Calculated properties

- Cr2Te4O11 (P2_1/c): r2SCAN+U calculated band gap 2.67 eV
- Li2MnCl6 (P2_1/c): r2SCAN+U calculated band gap 1.22 eV
- KFe2(PO4)2 (P21/c): r2SCAN+U calculated band gap 1.20 eV
- YMgZr2N (P4/mmm): DFT-r2SCAN calculated band gap 0.00 eV
- (C2H6OS)(CH2Cl2) (P-1): DFT-HSE06 calculated band gap 5.24 eV
- RbNa2TaSe4 (I-42m): DFT-HSE06 calculated band gap 2.88 eV
- La4PtO7 (C2/m): DFT-HSE06 calculated band gap 2.09 eV
- C7H7FN2S (P2_1/c): DFT-HSE06 calculated band gap 4.47 eV
- Tl2AgSn3S8 (R3m): DFT-HSE06 calculated band gap 0.00 eV
- Na3Ca3OsO8 (R-3m): DFT-HSE06 calculated band gap 1.22 eV
- FeInUS3 (Cmcm): DFT-r2SCAN calculated band gap 0.00 eV
- Nb6WAl (Amm2): DFT-r2SCAN calculated band gap 0.00 eV
- PrIr4B4 (P4_2/n): DFT-r2SCAN (remark: 4f levels left out) calculated band gap 0.00 eV
- Y2AgGa9 (P4/mmm): DFT-r2SCAN calculated band gap 0.00 eV
- C7H6NNaO3S2 (P2_12_12_1): DFT-HSE06 calculated band gap 3.50 eV
- PdAuZnGa (F-43m): DFT-r2SCAN calculated band gap 0.00 eV